DFT results

LDA predicts that a neutral Rb vacancy in Zn2Rb2OS2 (#12) (supercell size: 28 atoms, reference: pure elements) (remark: doubtful: it includes the strain energy of another functional's geometry) has a formation energy of 4.03 eV.

r2SCAN gives a neutral Te vacancy (next to 1 Mn and 2 Ti) in a sheet of MnTi2Te6 (supercell size: 27 atoms, reference: pure elements) (remark: doubtful: it includes the strain energy of another functional's geometry) a formation energy of 1.47 eV.

PBEsol predicts that a neutral O vacancy (site 1 of 4) in Ti2PbCaO6 (#38) (supercell size: 30 atoms, reference: pure elements) has a formation energy of 5.57 eV.

r2SCAN gives a neutral Nb-on-Rh antisite (next to 12 Rh) in Rh7Nb (#225) (in the niobium-rich limit, using a cell of 32 atoms) a formation energy of -2.33 eV.

PET-OMAD-S (machine-learned potential) predicts that a neutral Ti vacancy (next to 6 Ge) in Ti3SiGe2 (P63/mmc) (36-atom cell, from the pure elements) has a formation energy of 2.79 eV.

HSE06 gives a neutral Pt-on-Cu antisite (next to 4 Au, 6 Cu and 2 Pt) in Cu3Au2Pt2 (#2) (supercell size: 28 atoms, reference: pure elements) (remark: doubtful: it includes the strain energy of another functional's geometry) a formation energy of 0.20 eV.

r2SCAN+SOC predicts that a neutral Ir-on-Mg antisite in Ir4YMg (#216) (supercell size: 24 atoms, reference: pure elements) has a formation energy of 2.68 eV.

PBEsol gives a neutral Bi vacancy in Bi4Rh (#12) (in the rhodium-rich limit, using a cell of 30 atoms) a formation energy of 0.66 eV.

PBEsol predicts that a neutral Ga vacancy in GaIn3Mg2O8 (#166) (supercell size: 56 atoms, reference: pure elements) has a formation energy of 8.91 eV.

SevenNet-l3i5 (machine-learned potential) predicts that neutral interstitial Mo in SnMo6Se8 Chevrel phase (supercell size: 30 atoms, reference: pure elements) has a formation energy of 1.20 eV.

PET-OMat-S (machine-learned potential) predicts that a neutral La vacancy in AuNi3La2As4 (#115) (supercell size: 30 atoms, reference: pure elements) has a formation energy of 4.07 eV.

vdW-DF2 gives a neutral Sn-on-Zn antisite in SnZnCa2 (#123) (supercell size: 32 atoms, reference: pure elements) (remark: doubtful: it includes the strain energy of another functional's geometry) a formation energy of 0.18 eV.

PET-OMAD-S (machine-learned potential) gives a neutral Cu interstitial in Pb4SnS5 (C2/m) (30-atom cell, from the pure elements) (remark: doubtful: it includes the strain energy of another functional's geometry) a formation energy of 0.84 eV.

PBEsol predicts that a neutral In vacancy in In2TeS4 (I4/m) (28-atom cell, from the pure elements) has a formation energy of 3.58 eV.

r2SCAN predicts that a neutral N vacancy (next to 3 Cr and 3 Ti) in Ti3Cr2C2N3 (R-3m) (40-atom cell, from the pure elements) has a formation energy of 2.15 eV.

vdW-DF-cx predicts that a neutral Cu vacancy (5-fold site) in Cu2RuO5 (#12) (supercell size: 32 atoms, reference: pure elements) (remark: doubtful: it includes the strain energy of another functional's geometry) has a formation energy of 1.37 eV.

mBEEF gives a neutral Al-on-As antisite (next to 6 In) in AlIn2As3 (#164) (supercell size: 24 atoms, reference: pure elements) (remark: doubtful: it includes the strain energy of another functional's geometry) a formation energy of 0.78 eV.

PBEsol predicts that a neutral Nb vacancy (site 1 of 2) in HfNb2WN2 (P4mm) (24-atom cell, from the pure elements) has a formation energy of 2.41 eV.

PET-MAD-S 1.6+D3(BJ) (machine-learned potential) gives a neutral Se vacancy (site 2 of 2) in ordered CdS0.5Se0.5 (#24) (supercell size: 32 atoms, reference: pure elements) a formation energy of 3.06 eV.

r2SCAN gives a neutral Ir-on-Sc antisite (site 2 of 3) in SnIr6Sc5 (#12) (supercell size: 24 atoms, reference: pure elements) a formation energy of 3.50 eV.

PET-OMat-S (machine-learned potential) gives a neutral Ir vacancy in Ga2IrHf5 (#69) (supercell size: 32 atoms, reference: pure elements) a formation energy of 3.88 eV.

r2SCAN+rVV10 predicts that a neutral Sb vacancy (site 2 of 4) in AlIn6Sb7 (#119) (supercell size: 28 atoms, reference: pure elements) (remark: doubtful: it includes the strain energy of another functional's geometry) has a formation energy of 2.44 eV.

PET-OMAD-S (machine-learned potential) gives a neutral Cl vacancy in ScHCl (#166) (supercell size: 24 atoms, reference: pure elements) (remark: doubtful: it includes the strain energy of another functional's geometry) a formation energy of 3.79 eV.

HSE06 gives a neutral Sc-on-Pt antisite in AgPdPt2Sc4 (#166) (supercell size: 32 atoms, reference: pure elements) (remark: doubtful: it includes the strain energy of another functional's geometry) a formation energy of 3.78 eV.